the gas-phase reaction Ru(tfac)2 → Ru(tfac) + tfac, tfac: trifluoroacetylacetonato / PBE0-D3(BJ) / length of the Ru-O bond to the dissociating ligand before dissociation: 1.997 Å / total Wiberg-Mayer bond order to the leaving ligand: 0.90 / atoms-in-molecules (AIM) charge on the leaving ligand in the reactant: -0.65 e / electronic dissociation energy to frozen fragments: 521 kJ/mol
gas-phase reaction Ru(hfac)2 → Ru(hfac) + hfac, hfac: hexafluoroacetylacetonato / PBE0-D3(BJ) / length of the Ru-O bond to the dissociating ligand before dissociation: 1.999 Å / total Wiberg-Mayer bond order to the leaving ligand: 0.89 / atoms-in-molecules (AIM) charge on the leaving ligand in the reactant: -0.67 e / electronic dissociation energy to frozen fragments: 511 kJ/mol